DFT results

[r2SCAN] Y4Al3Si [#44]: bulk modulus = 72 GPa
[r2SCAN+U] NdCu3Fe4O12 [Im-3]: bulk modulus = 209 GPa
[r2SCAN] trinickel silicide [#139]: bulk modulus = 238 GPa
[r2SCAN+rVV10] WAl31Bi16P16 [C2]: bulk modulus = 67 GPa
[r2SCAN] HfFe6Ge6 [#191]: bulk modulus = 144 GPa
[r2SCAN+rVV10] ScAsTe3 [P21/m]: bulk modulus = 30 GPa
[r2SCAN+rVV10] PbSnS2 [#26]: bulk modulus = 37 GPa
[r2SCAN+rVV10] ZrTi2Ga5 [I4/mmm]: bulk modulus = 120 GPa
[r2SCAN] Co3Pd4 [#12]: bulk modulus = 175 GPa
[r2SCAN] antiperovskite Ce3AlC: bulk modulus = 59 GPa
[r2SCAN] CoRu [#51]: bulk modulus = 249 GPa
[r2SCAN] Ti4CN3 [#139]: bulk modulus = 287 GPa
[r2SCAN] Ta3Nb2B6 [Cmmm]: bulk modulus = 295 GPa
[r2SCAN+U] Y8Ni3SnF32 [#12]: bulk modulus = 66 GPa
[r2SCAN+rVV10] LaRuSb2 [#129]: bulk modulus = 84 GPa
[r2SCAN+rVV10] Li4Ir [P4/mcc]: bulk modulus = 25 GPa
[r2SCAN] La3NiPt [R3]: bulk modulus = 53 GPa
[r2SCAN+rVV10] La5IrAu2 [#55]: bulk modulus = 50 GPa
[r2SCAN] NdCu4Al8 [#139]: bulk modulus = 111 GPa
[r2SCAN] NaIr2Si2 [#139]: bulk modulus = 140 GPa
[PBEsol] TaNi9Sb2 [P4/mmm]: bulk modulus = 205 GPa
[r2SCAN] γ-lithium metaaluminate: bulk modulus = 101 GPa
[PBEsol] Ti3AsN [#63]: bulk modulus = 189 GPa
[r2SCAN] BaLa2PtO5 [P4/mbm]: bulk modulus = 125 GPa
[r2SCAN+rVV10] Cd3ZnO4 [#31]: bulk modulus = 120 GPa
[r2SCAN+U] nickel gallium oxide [#74]: bulk modulus = 212 GPa
[r2SCAN] YHf3O [#221]: bulk modulus = 113 GPa
[r2SCAN+rVV10] Ho2O2Se [#164]: bulk modulus = 129 GPa
[r2SCAN+D4] Ag2HfBr6 [#148]: bulk modulus = 16 GPa
[r2SCAN+U] Cs2CoO3 [#64]: bulk modulus = 31 GPa
[r2SCAN] Pd7Te3 [#12]: bulk modulus = 109 GPa
[r2SCAN] PtGaSe [Pca21]: bulk modulus = 120 GPa